crystal & system & functional & remark & result \\
\hline
substitutional niobium impurity on a host site 2.2 Å below the stepped (211) face of rhodium & - & rev-vdW-DF2 & this method missed its lab check on pure metals & ΔE$_{sub}$ (Nb from Nb(s), Rh to Rh(s)) -2.14 eV; E$_{seg}$ (vs. equivalent site 4.5 Å deep, negative when this site is preferred) -0.47 eV \\
one Pt_N substitutional defect in the outermost atomic plane of the ε-TaN(10$\bar{1}$1) surface with N termination & structural relaxation displaces platinum from the site & RPBE on rescaled rev-vdW-DF2 geometries & the same calculation in rev-vdW-DF2 missed its lab check on pure metals & Pt-for-N substitution energy vs. solid Pt (Pt source) and NH$_3$(g) less 3/2 H$_2$ (N sink) 0.51 eV; E$_{seg}$ (vs. equivalent site 4.8 Å deep, negative when this site is preferred) -5.52 eV \\
Ge in place of one Si atom 5.4 Å below the Si-terminated C49-TiSi2(021) surface & axes a < c < b & rev-vdW-DF2 & this method missed its lab check on pure metals; the real surface would probably be partly covered by its own adatoms & ΔE$_{sub}$ (Ge from Ge(s), Si to Si(s)) 0.26 eV \\
Mo substituting for one Si atom in the top layer of the Ni/Si-terminated NiSi(010) surface & cell edges b₀ < a₀ < c₀ & rev-vdW-DF2 & this method missed its lab check on pure metals & ΔE$_{sub}$ (Mo from Mo(s), Si to Si(s)) 2.39 eV; E$_{seg}$ (vs. equivalent site 5.0 Å deep, negative when this site is preferred) -0.54 eV \\
Pt on Ti's site in amorphous Ti42Si8N50 & mean over sites & PBEsol on r²SCAN geometries & not checked against measurements; a learned potential made the glass & E$_f$ of the substitutional defect relative to bulk Pt and bulk Ti 3.06 eV \\
Ge in place of one Si atom 0.7 Å below the Si/Ti-terminated TiSi(210) surface & axes b < c < a & rev-vdW-DF2 & this method missed its lab check on pure metals & ΔE$_{sub}$ (Ge from Ge(s), Si to Si(s)) 0.08 eV; E$_{seg}$ (vs. equivalent site 5.0 Å deep, negative when this site is preferred) -0.29 eV \\
Rh on one Si site 0.6 Å below the Si-terminated hexagonal MoSi$_2$(10$\bar{1}$1) surface & - & RPBE on rescaled rev-vdW-DF2 geometries & the same calculation in rev-vdW-DF2 missed its lab check on pure metals & ΔE$_{sub}$ (Rh from Rh(s), Si to Si(s)) 0.50 eV; E$_{seg}$ (vs. equivalent site 4.5 Å deep, negative when this site is preferred) -0.89 eV \\
Nb substituting for one Cu atom at a depth of 3.7 Å in Cu(110) & - & RPBE on rescaled rev-vdW-DF2 geometries & the same calculation in rev-vdW-DF2 missed its lab check on pure metals & ΔE$_{sub}$ (Nb from Nb(s), Cu to Cu(s)) 1.16 eV \\
Zr in place of one Ti atom 1.3 Å below the Al-terminated Al3Ti(110) surface & - & r²SCAN+rVV10 on rescaled rev-vdW-DF2 geometries & the same calculation in rev-vdW-DF2 missed its lab check on pure metals & ΔE$_{sub}$ (Zr from Zr(s), Ti to Ti(s)) -0.11 eV; E$_{seg}$ (vs. equivalent site 4.0 Å deep, negative when this site is preferred) -0.04 eV \\
Hf in place of one Mo atom 4.6 Å below the Mo(100) surface & - & r²SCAN+rVV10 on rescaled rev-vdW-DF2 geometries & the same calculation in rev-vdW-DF2 missed its lab check on pure metals & ΔE$_{sub}$ (Hf from Hf(s), Mo to Mo(s)) -0.05 eV \\
substitutional Mg at a lattice site 3.4 Å below the ferromagnetic Ni(100) surface & - & rev-vdW-DF2 & this method missed its lab check on pure metals & Mg-for-Ni substitutional energy E$_{subst}$ (reference states: pure solid Mg, pure ferromagnetic solid Ni) -0.17 eV; E$_{seg}$ (vs. equivalent site 5.2 Å deep, negative when this site is preferred) 0.02 eV \\
S in place of one Si atom 5.6 Å below the Si-terminated ZrSi2(021) surface & axes c < a < b & r²SCAN+rVV10 on rescaled rev-vdW-DF2 geometries & the same calculation in rev-vdW-DF2 missed its lab check on pure metals & S_Si defect formation energy with chemical potentials from gas-phase H$_2$S minus H$_2$ for S and the elemental solid for Si 0.10 eV \\